Sr2NbO4 (space group I4/mmm) by DFT (PBEsol) => ΔE_f -2.88 eV atom⁻¹
Cs2SrMnBr6 (space group P-3m1), (10-10) surface, 13.3 Å film by SOGGA => conduction band minimum below the vacuum level 2.78 eV
BaAs2O6 (space group C2/c, No. 15), Sn_As (6-fold site), 1 in every 8 substituted by HSE06 hybrid DFT (remark: doubtful: it includes the strain energy of another functional's geometry) => substitutional energy 1.70 eV
MgSbSe3 (space group R-3, No. 148) by DFT-LDA => volume per atom 25.0 A^3/atom
Fe3Ga2 (space group R-3m, No. 166), (11-20) surface, d_slab = 8.1 Å by DFT (PBEsol) => DOS near E_F (about ±0.2 eV) 0.867 states/eV per atom, spin polarization ratio near the Fermi energy -43.61 %, highest spin magnetic moment among all atomic sites 2.489 Bohr magnetons
Ba2HfSe4 (space group P21/m, No. 11) by HSE06 hybrid DFT => Ba–neighbour distance averaged over the 6 closest atoms 3.376 Å
Hf2SiAsTe2, neutral Hf-on-Te antisite in a sheet, 54-atom cell, from the pure elements by AM05 (remark: doubtful: it includes the strain energy of another functional's geometry) => defect formation enthalpy ΔH_f 4.91 eV
Ge3Si (space group Pmc21, No. 26), V_Ge× (site 2 of 3), supercell of 32 atoms, under germanium-rich conditions by DFT (PBEsol) (remark: doubtful: a label or description may not fit the structure that was computed) => defect formation enthalpy ΔH_f 2.43 eV
NbMoSe3Te (space group P-3m1), S substituting for Se (site 3 of 3), 1 in 18 by r2SCAN+rVV10 => DOS near E_F (about ±0.4 eV) 0.425 states/eV per atom
ScCu8Sn3 (space group P3m1, No. 156), V_Cu× (site 4 of 4), 36-atom supercell by DFT (PBEsol) => DOS near E_F (about ±0.4 eV) 0.374 states/eV per atom
Al4P3As (space group Amm2), neutral As vacancy, 32-atom cell by DFT (PBEsol) (remark: doubtful: the moment doesn't fit the electron count, so bands are partly filled on this k-mesh) => net spin magnetic moment per cell 0.556 Bohr magnetons, highest spin magnetic moment among all atomic sites 0.037 Bohr magnetons
cadmium indate (space group I41/amd, No. 141), Be_In, 1 in every 8 substituted by DFT (PBEsol) => unit-cell parameter a 6.497 Å, cell length c 8.997 Å, average distance from the dopant site to its 6 nearest neighbors 2.219 Å, relative change in mean atomic volume -2.251 %
ScIn2AlN4 (space group R-3m, No. 166), V_N× (next to 3 In and 3 Sc), 32-atom supercell by RS-DDH => calculated largest spacing between adjacent energy levels near the Fermi level 1.503 eV, calculated highest occupied to lowest unoccupied eigenvalue gap 0.000 eV
In4BiSb3 (space group P-43m, No. 215) by HSE06 hybrid DFT => calculated bandgap 0.00 eV
Sr2Ag6In (space group P-3m1) by r2SCAN+SOC => volume per atom 23.2 A^3/atom
SrPtAgGa2 (space group Cmme, No. 67) by r2SCAN+rVV10 => DOS near E_F (about ±0.4 eV) 0.496 states/eV per atom
rock-salt SnSe (space group Fm-3m), Fe substituting for Sn, 1 in 16 by r2SCAN+rVV10 (remark: doubtful: the cells may differ in a second way, such as a distortion that only some of them made, so their differences needn't come from the stated change) => substitutional energy 1.19 eV
BaP2O4H4 (space group Ccce, No. 68), H_i×, 44-atom supercell, referenced to the pure elements by r2SCAN+rVV10 => defect formation enthalpy ΔH_f 2.66 eV
Sn2NiF6 (space group P-3, No. 147) by TASK => magnetic moment 0.22 μB/atom
LaCo2BP (space group I4mm, No. 107), B_P×, 25-atom supercell, referenced to the pure elements by HSE06 hybrid DFT (remark: doubtful: it includes the strain energy of another functional's geometry) => defect formation enthalpy ΔH_f 1.87 eV
AuInBi (space group P3m1, No. 156) by DFT (PBEsol) => DOS near E_F (about ±0.4 eV) 0.392 states/eV per atom
MgYRh (space group P31m), Hf substituting for Y, 1 in 9 by HSE06 hybrid DFT (remark: doubtful: it includes the strain energy of another functional's geometry) => substitutional energy 0.63 eV
La2FeCoO6 (space group R-3), Sn substituting for Co, 1 in 4 by r2SCAN meta-GGA (remark: doubtful) => net spin magnetic moment per cell 19 Bohr magnetons
BaPtPdIn2 (space group P4/nmm) by r2SCAN+SOC (remark: doubtful: it includes the strain energy of another functional's geometry) => ΔE_f -0.74 eV atom⁻¹